DFT results

compound  case  theory  remark  result
pristine Ru(0001)  tricarbonyl(1,3-cyclohexadiene)ruthenium adsorbed on a full inhibitor layer of butylphosphonic acid (bound by BuPO3H2 → PC4H10O3* + ½ H2; 5.7 per nm²), 1.57 nm² cell  r2SCAN+rVV10  the reference layer relaxed to a lower form  shortest distance from the molecule's O to an inhibitor's H 2.58 Å; height of the precursor's Ru above the undisturbed layer's top heavy atom 2.5 Å; net Bader charge of the adsorbed molecule -0.01 e
amorphous Al2O3 surface bearing 7.2 OH groups per nm²  Mo(CO)6 adsorbed on a full inhibitor layer of aniline (bound by aniline + OH* → C6H6N* + H2O; 4.5 per nm²), 1.11 nm² cell  r2SCAN+rVV10  one patch of a glass that a learned potential made; the slab has a lower form  shortest distance from the molecule's O to an inhibitor's H 2.48 Å; height of the precursor's Mo above the undisturbed layer's top heavy atom 3.4 Å; net Bader charge of the adsorbed molecule -0.02 e
pristine Cu(111)  tetrakis(tert-butoxo)hafnium adsorbed on a full inhibitor layer of 3-hexyne (bound by hexyne → C6H9* + ½ H2; 2.7 per nm²), 1.48 nm² cell  r2SCAN+rVV10  the inhibitors move aside, over an unknown barrier  shortest distance from the molecule's O to an inhibitor's H 2.55 Å; height of the precursor's Hf above the undisturbed layer's top heavy atom 2.8 Å; net Bader charge of the adsorbed molecule 0.00 e
amorphous SiO2 surface bearing 4.1 OH groups per nm²  tricarbonyl(1,3-cyclohexadiene)ruthenium adsorbed on a full inhibitor layer of bis(dimethylamino)dimethylsilane (bound by SiMe2(NMe2)2 + H* → SiC4H12N* + C2H7N; 2.1 per nm²), 1.45 nm² cell  r2SCAN+rVV10  one patch of a glass that a learned potential made; the slab has a lower form  shortest distance from the molecule's O to an inhibitor's H 2.49 Å; height of the precursor's Ru above the undisturbed layer's top heavy atom 1.3 Å; net Bader charge of the adsorbed molecule -0.02 e
pristine W(110)  tricarbonyl(cycloheptatriene)molybdenum adsorbed on a full inhibitor layer of acetic acid (bound by AcOH → C2H3O2* + ½ H2; 7.4 per nm²), less one molecule per cell,, 1.48 nm² cell  r2SCAN+rVV10  -  shortest distance from the molecule's O to an inhibitor's H 2.54 Å; height of the precursor's Mo above the undisturbed layer's top heavy atom 4.1 Å; net Bader charge of the adsorbed molecule -0.19 e
pristine (100) surface of TiN  RuO4 adsorbed on a full inhibitor layer of butanethiol (bound by BuSH → C4H9S* + ½ H2; 5.6 per nm²), 1.78 nm² cell  r2SCAN+rVV10  the reference layer relaxed to a lower form  shortest distance from the molecule's O to an inhibitor's H 2.31 Å; height of the precursor's Ru above the undisturbed layer's top heavy atom 2.4 Å; net Bader charge of the adsorbed molecule -0.39 e
pristine Mo(110)  MoO2Cl2 adsorbed on a full inhibitor layer of ethanethiol (bound by EtSH → C2H5S* + ½ H2; 5.9 per nm²), less one molecule per cell,, 1.54 nm² cell  r2SCAN+rVV10  it binds more strongly between the inhibitors; the adsorbed precursor is ionized, so this holds only at about one per cell  shortest distance from the molecule's O to an inhibitor's H 2.25 Å; height of the precursor's Mo above the undisturbed layer's top heavy atom 1.5 Å; net Bader charge of the adsorbed molecule -0.71 e
amorphous Si3N4 with 4.3 NH2 and 4.3 NH per nm²  dicarbonyl(methylcyclopentadienyl)(nitrosyl)molybdenum adsorbed on a full inhibitor layer of acetic acid (bound by AcOH + NH2* → C2H3O2* + NH3; 4.3 per nm²), 1.16 nm² cell  r2SCAN+rVV10  one patch of a glass that a learned potential made; the slab has a lower form  shortest distance from the molecule's O to an inhibitor's H 2.41 Å; height of the precursor's Mo above the undisturbed layer's top heavy atom 1.5 Å; net Bader charge of the adsorbed molecule 0.01 e